Computed values

- Ba2S (P4/nmm), Se substituting for S, 1 in 8: GGA-PBEsol density of states within about 0.4 eV of the Fermi energy 0.839 states/eV per atom
- IrAl2 (P31m), Sn substituting for Al (13-fold site), 1 in 36: HISS density of states within about 0.4 eV of the Fermi energy 0.167 states/eV per atom
- 6R-tantalum disulfide, In dopant on a Ta site (site 1 of 2), 1/8 substitution: rVV10 density of states within about 0.4 eV of the Fermi energy 0.473 states/eV per atom
- CsCl-type InPd, Zn dopant on a Pd site, 1/16 substitution: r²SCAN density of states within about 0.4 eV of the Fermi energy 0.313 states/eV per atom